First-principles data

amorphous-phase InGaZnO4, In atom (bonded to 5 O at 2.09 to 2.24 Å), defect-free, quenched sample 7 / LAK on r2SCAN geometries (remark: such values missed their lab check, which had only other elements; a learned potential made the glass) / ¹¹⁵In nuclear quadrupole coupling constant (C_Q): -154 MHz